Crystal; Space group; Case; Functional; Remark; ²⁷Al isotropic hyperfine coupling constant [MHz]; Axial part b of the aluminum-27 hyperfine interaction (A∥ = A_iso + 2b) [MHz]
wurtzite AlN; P63mc; Mo on Al's site, charge +2, spin 1/2, about Cs symmetry, nucleus: Al with 4 N at 1.85 to 1.95 Å, 3.17 Å from the atom with the most spin, mean of 2 alike; PBEsol on HSE06 geometries; the isotropic part lacks core polarization; 19.0; 1.70
α-aluminium oxide; -; Tc incorporated on the Al sublattice (Tc_Al), charge 0, spin 1, about C1 symmetry, nucleus: Al with 6 O at 1.83 to 1.98 Å, 3.27 Å from the atom with the most spin; PBEsol on HSE06 geometries; the isotropic part lacks core polarization; 9.36; 0.92